trigonal Ti2Pt3S2Se8 in P-3m1
functional: r²SCAN+rVV10
theoretical band gap E_g: 0.00 eV

rhombohedral NaAuBr2 in R-3m, under 0.5 GPa pressure
functional: AM05
theoretical band gap E_g: 0.84 eV

monoclinic PbSnS2 in C2/m
functional: GW (G0W0@PBEsol)
remark: doubtful: the step to a band edge, which was taken from another method's bands, may not hold here
theoretical band gap E_g: 0.00 eV
expt.: PbSnS2 (Pnma): optical gap 1.05 eV

hexagonal KMgAs in P63mc
functional: GW (G0W0@PBE)
theoretical band gap E_g: 0.99 eV

orthorhombic ordered AlP0.25As0.75 in Amm2, same cell size and shape as Ga4PAs3
functional: HSEsol
theoretical band gap E_g: 1.98 eV

Sc2GeHfO6 in R-3, at 3 GPa
functional: optB86b-vdW
theoretical band gap E_g: 2.50 eV

brookite TiO2 in Pbca, +1.2% biaxial strain in the (001) plane
functional: HSE06
theoretical band gap E_g: 3.77 eV
expt.: unstrained TiO2 (brookite, Pbca): band gap 3.2 eV (approximate)

AgSbS2 in R3m
functional: r²SCAN
theoretical band gap E_g: 1.28 eV
expt.: AgSbS2 (phase not stated): band gap 1.73 eV